Simulation summary

r²SCAN+D3(BJ)-ATM run on mazorite (Ba3P2O8), Sc substitutional on Ba (6-fold site), with 8.33% scandium (remark: doubtful: the cells may differ in a second way, such as a distortion that only some of them made, so their differences needn't come from the stated change) finished: largest spin moment on one atom = 0.738 μB
r²SCAN run on YbScBi4O8I2 (No. 139) finished: density = 8.194 g/cm³, mean distance to the nearest neighbour = 2.400 Å, lattice constant a = 5.463 Å, lattice constant c = 19.50 Å, mean distance from Yb to its 8 nearest neighbours = 2.382 Å, mean distance from Sc to its 8 nearest neighbours = 2.288 Å
rev-vdW-DF2 run on Ba2SnBi2 (No. 127), neutral Ba vacancy, 30-atom host supercell, chemical potentials taken from the elemental phases (remark: doubtful: it includes the strain energy of another functional's geometry) finished: defect formation energy = 2.58 eV
PET-MAD-S 1.6 (machine-learned potential) run on Sc2SbS (No. 62), (001) slab, 13.1 Å thick layer finished: surface energy = 1.44 J/m2
LDA run on Ga3AlN2P2 (R3m), (11-20) surface, 3.5 Å film finished: electron affinity = 3.57 eV
r²SCAN+SOC run on Ag5SnSe6 (No. 12), (010) slab, 5.8 Å thick layer finished: density of states within about 0.2 eV of the Fermi level = 0.533 states/eV per atom
PBEsol+DMFT run on Cd2CuP2O8 (No. 2) finished: largest lasting moment of a d shell in the paramagnet = 0.861 μB, largest instantaneous moment of a d shell = 0.938 μB
SevenNet-0 (machine-learned potential) run on InAu3Sn3 (No. 148) finished: bulk modulus = 51 GPa
r²SCAN run on Ca2Pt4GaSi3 (No. 115), neutral Si vacancy (4-fold site), 40 atoms per supercell finished: density of states within about 0.4 eV of the Fermi level = 0.475 states/eV per atom
rev-vdW-DF2 run on NbMo3S2Se6 (No. 156) finished: density of states within about 0.4 eV of the Fermi level = 0.248 states/eV per atom
vdW-DF-C09 run on AuInTe2, neutral Au vacancy in a sheet, 32 atoms per supercell finished: net spin moment of the cell = 1 μB, largest spin moment on one atom = 0.406 μB
SCAN+rVV10 run on Ta4Cr7Mo (Cmm2), close pair (remark: doubtful: it includes the strain energy of another functional's geometry) finished: interaction energy of the pair (negative for attraction) = -0.030 eV
r²SCAN run on Cd2ZnTe3 (No. 1), vanadium substitutional on Zn (site 2 of 2), 1 in every 4 substituted finished: calculated widest gap near the Fermi level = 0.434 eV, calculated gap between filled and empty levels = 0.434 eV
HSE06 run on CoFe (No. 221) finished: calculated band gap = 0.00 eV; vs experiment: CoFe (phase not stated): band gap 0 eV (metallic, no gap)
PBEsol+D3 run on Cd5SeTe4 (Imm2), (010) surface, 11.3 Å film finished: ionization energy = 5.25 eV
r²SCAN run on BaRh2P2 (No. 139), neutral Rh on the P site, 25 atoms per supercell finished: mean outward shift of the defect site's first shell of neighbours = -0.076 Å, largest shift of a host atom = 0.363 Å
r²SCAN run on Ti3B2 (No. 127) finished: density of states within about 0.4 eV of the Fermi level = 0.930 states/eV per atom
PBEsol run on Sc6IrTe2 (No. 157), Pb substitutional on Ir, 1 in every 6 substituted finished: substitution energy = 1.35 eV
r²SCAN+SOC run on Y4SnBi2 (No. 122), In substitutional on Sn, 1 in every 4 substituted (remark: doubtful: it includes the strain energy of another functional's geometry) finished: substitution energy = 0.64 eV
TM run on Rb2SrSn2Se4 (No. 12), (010) slab, 8.4 Å thick layer (remark: doubtful: it includes the strain energy of another functional's geometry) finished: surface energy = 0.36 J/m2
PBEsol run on MnCo5Ga2 (No. 139), (100) slab, 10.0 Å thick layer finished: mean distance to the nearest neighbour = 2.379 Å, distance between the film's outermost nuclei = 8.490 Å, shortest distance between two atoms = 2.305 Å
r²SCAN run on In7AlSb8 (Amm2), neutral In interstitial, 32-atom cell finished: calculated widest gap near the Fermi level = 0.327 eV, calculated gap between filled and empty levels = 0.000 eV
HSE06+SOC run on Al6PAsSb4 (No. 1), neutral Sb on the As site, 48 atoms per supercell finished: calculated widest gap near the Fermi level = 1.377 eV, calculated gap between filled and empty levels = 1.377 eV
r²SCAN run on potassium tantalum oxide (No. 221), W substitutional on Ta, 1 in every 8 substituted (remark: doubtful) finished: net spin moment of the cell = 0.331 μB, largest spin moment on one atom = 0.048 μB